GGA-PBEsol gives Ag5MgCa (space group I-4m2) an arithmetic mean of the Voigt and Reuss shear moduli of 25.88 GPa, a Hill-averaged Young's modulus of 69.82 GPa, a single-crystal elastic constant C11 of 109.0 GPa, a single-crystal elastic constant C12 of 72.81 GPa, a single-crystal elastic constant C13 of 47.17 GPa and a single-crystal elastic constant C33 of 141.4 GPa.
SevenNet-0 (machine-learned potential) gives Fe2VC (space group Pna21) an arithmetic mean of the Voigt and Reuss shear moduli of 65.23 GPa, a Hill-averaged Young's modulus of 175.7 GPa, a frequency of the highest optical mode at Γ in the computed cell of 541.1 1/cm, an energy of mixing ΔE_mix (reference states: V3C and Fe3C, both in space group Pnma) of -57.78 meV atom⁻¹, a Poisson's ratio from the Hill-averaged bulk and shear moduli of 0.346 and a longitudinal wave velocity of the polycrystalline aggregate of 6.179 km/s.
PET-OMat-S+D3(BJ) (machine-learned potential) gives Al6GaInP4As4 (space group Imm2) an arithmetic mean of the Voigt and Reuss shear moduli of 39.87 GPa, a Hill-averaged Young's modulus of 101.8 GPa, a frequency of the highest optical mode at Γ in the computed cell of 421.6 1/cm, an energy of mixing ΔE_mix (reference states: InAl3P2As2 and GaAl3P2As2, both in space group Amm2) of 2.044 meV atom⁻¹, a Poisson's ratio from the Hill-averaged bulk and shear moduli of 0.276 and a theoretical Vickers hardness (H_v, empirical model) of 6.020 GPa.
GGA-PBEsol gives Ga3In2PAs4 (space group Imm2) an arithmetic mean of the Voigt and Reuss shear moduli of 36.46 GPa, a Hill-averaged Young's modulus of 92.24 GPa, a Poisson's ratio from the Hill-averaged bulk and shear moduli of 0.265, a theoretical Vickers hardness (H_v, empirical model) of 5.505 GPa, a longitudinal wave velocity of the polycrystalline aggregate of 4.647 km/s and a S-wave velocity of the polycrystalline material of 2.627 km/s.
rigid-ion Morse (force field) predicts that BaMgO2 (space group P3121) has an arithmetic mean of the Voigt and Reuss shear moduli of 25.65 GPa, a Hill-averaged Young's modulus of 68.50 GPa, a single-crystal elastic constant C11 of 106.3 GPa, a single-crystal elastic constant C12 of 59.23 GPa, a single-crystal elastic constant C13 of 52.78 GPa and a single-crystal elastic constant C33 of 87.35 GPa.
MACE-MPA-0 (machine-learned potential) predicts that Y2C3N6 (space group C2/m) has an arithmetic mean of the Voigt and Reuss shear moduli of 41.92 GPa, a Hill-averaged Young's modulus of 111.9 GPa, a Poisson's ratio from the Hill-averaged bulk and shear moduli of 0.335, a longitudinal wave velocity of the polycrystalline aggregate of 6.982 km/s, a S-wave velocity of the polycrystalline material of 3.478 km/s and a Debye temperature (elastic) of 494.5 K.
SevenNet-0 (machine-learned potential) gives BiLaK2Se4 (space group P2/m) an arithmetic mean of the Voigt and Reuss shear moduli of 14.37 GPa, a Hill-averaged Young's modulus of 36.98 GPa, a frequency of the highest optical mode at Γ in the computed cell of 141.8 1/cm, a Poisson's ratio from the Hill-averaged bulk and shear moduli of 0.287, a longitudinal wave velocity of the polycrystalline aggregate of 3.174 km/s and a S-wave velocity of the polycrystalline material of 1.735 km/s.
PET-OMat-S (machine-learned potential) predicts that In2Ag6Au (space group C2/m) has an arithmetic mean of the Voigt and Reuss shear moduli of 19.02 GPa, a Hill-averaged Young's modulus of 53.14 GPa, a Poisson's ratio from the Hill-averaged bulk and shear moduli of 0.397, a longitudinal wave velocity of the polycrystalline aggregate of 3.253 km/s, a S-wave velocity of the polycrystalline material of 1.346 km/s and a Debye temperature (elastic) of 170.3 K.
PET-OMAD-S (machine-learned potential) predicts that MoYN3 (space group Cmcm) has an arithmetic mean of the Voigt and Reuss shear moduli of 75.44 GPa, a Hill-averaged Young's modulus of 194.3 GPa and a Poisson's ratio from the Hill-averaged bulk and shear moduli of 0.288.
PET-OMAD-S (machine-learned potential) predicts that WTa2HfSi2 (space group Fmm2) has an arithmetic mean of the Voigt and Reuss shear moduli of 90.78 GPa, a Hill-averaged Young's modulus of 235.0 GPa, a Poisson's ratio from the Hill-averaged bulk and shear moduli of 0.294, a longitudinal wave velocity of the polycrystalline aggregate of 4.788 km/s, a S-wave velocity of the polycrystalline material of 2.586 km/s and a Debye temperature (elastic) of 341.7 K.
r²SCAN gives Bi3GaAl2Cd3Te3 (space group Cm) an arithmetic mean of the Voigt and Reuss shear moduli of 19.47 GPa, a Hill-averaged Young's modulus of 50.50 GPa, an energy of mixing ΔE_mix (reference states: CdAlBiTe and CdGaBiTe, both in space group R3m) of 1.524 meV atom⁻¹, a Poisson's ratio from the Hill-averaged bulk and shear moduli of 0.297, a longitudinal wave velocity of the polycrystalline aggregate of 3.336 km/s and a S-wave velocity of the polycrystalline material of 1.793 km/s.
PET-OMat-S+D3(BJ) (machine-learned potential) predicts that Sb6Se4S2Te3 (space group P-1) (remark: doubtful: it relaxed to a cell whose proportions differ from the given one's by over 8%) has an arithmetic mean of the Voigt and Reuss shear moduli of 17.69 GPa, a Hill-averaged Young's modulus of 45.44 GPa, a frequency of the highest optical mode at Γ in the computed cell of 217.4 1/cm and a Poisson's ratio from the Hill-averaged bulk and shear moduli of 0.284.
MACE-MPA-0 (machine-learned potential) predicts that ZnLaMg (space group P-62m) has an arithmetic mean of the Voigt and Reuss shear moduli of 22.71 GPa, a Hill-averaged Young's modulus of 58.03 GPa, a single-crystal elastic constant C11 of 62.61 GPa, a single-crystal elastic constant C12 of 24.65 GPa, a single-crystal elastic constant C13 of 37.54 GPa and a single-crystal elastic constant C33 of 73.22 GPa.
SevenNet-0 (machine-learned potential) gives CaLi2I4 (space group C2/m) an arithmetic mean of the Voigt and Reuss shear moduli of 5.38 GPa, a Hill-averaged Young's modulus of 13.80 GPa, a Poisson's ratio from the Hill-averaged bulk and shear moduli of 0.283, a longitudinal wave velocity of the polycrystalline aggregate of 2.250 km/s, a S-wave velocity of the polycrystalline material of 1.238 km/s and a Debye temperature (elastic) of 122.2 K.
GGA-PBEsol predicts that Zn2SrCs2Se4 (space group C2/m) has an arithmetic mean of the Voigt and Reuss shear moduli of 15.84 GPa, a Hill-averaged Young's modulus of 39.41 GPa, a Poisson's ratio from the Hill-averaged bulk and shear moduli of 0.244, a longitudinal wave velocity of the polycrystalline aggregate of 3.082 km/s and a S-wave velocity of the polycrystalline material of 1.794 km/s.
PET-OMat-S (machine-learned potential) gives Zn4Au3PdSr4 (space group Pm) an arithmetic mean of the Voigt and Reuss shear moduli of 17.40 GPa, a Hill-averaged Young's modulus of 46.40 GPa, a frequency of the highest optical mode at Γ in the computed cell of 144.9 1/cm, an energy of mixing ΔE_mix (reference states: SrPdZn and SrAuZn, both in space group Pnma) of 3.546 meV atom⁻¹, a Poisson's ratio from the Hill-averaged bulk and shear moduli of 0.333 and a longitudinal wave velocity of the polycrystalline aggregate of 3.035 km/s.